DFT results

The N-Al pair (N(O)–Al(Ge)) in quartz-type GeO2 (charge +1, spin 1/2, about C1 symmetry, nucleus: Ge with 4 O at 1.71 to 1.77 Å, 4.21 Å from the atom with the most spin) was studied in r2SCAN on HSE06 geometries (remark: the sign means little, as η is near 1), where its ⁷³Ge NQCC (eQV_zz/h) equals -22.3 MHz.